Computed values

LaPd2Ge2 (space group I4/mmm), +3% uniaxial strain along [100]
functional: r2SCAN
lattice constant c: 9.984 Å
density: 8.374 g/cm³
mean distance to the nearest neighbour: 2.675 Å
shortest distance from La to its first shell of neighbours: 3.295 Å
longest distance from La to its first shell of neighbours: 3.388 Å
mean transverse strain: -0.848 %
experiment: unstrained LaPd2Ge2 (CeAl2Ga2 type, I4/mmm): a = 4.338, c = 10.063 Å

Ir2NiCu (space group P-6m2)
functional: SevenNet-0 (machine-learned potential)
volume: 13 Å³/atom

orthorhombic ordered In0.4Ga0.4Al0.2P (space group C222)
functional: PBEsol
remark: doubtful: it relaxed to a cell whose proportions differ from the given one's by over 8%
formation energy: -0.3 eV/atom

Si8C5Ge3 (space group Pm), at 10 GPa
functional: GFN1-xTB (tight binding)
density of states within about 0.4 eV of the Fermi level: 0.167 states/eV per atom